DFT results

* paired Hf_Mo and O_S substitutionals at adjacent sites in free-standing monolayer 2H-MoS<sub>2</sub>: HSE (remark: such sites, shapes and spins missed their lab check) q<sub>Bader</sub>(O), charge state -2 -1.16 e
* GaAlSb2 [P-4m2], O on Sb's site, an ordered alloy: r²SCAN+rVV10 net atomic charge of O from Bader analysis, defect charge state +1 -1.71 e, net atomic charge of O from Bader analysis, defect charge state -1 -1.73 e